Calculated properties

[TASK] alpha-WCl6: calculated VBM–CBM gap = 2.38 eV
[r2SCAN meta-GGA] SnTiO4 (I-4m2, tetragonal): cell volume per atom = 12.6 Å³/atom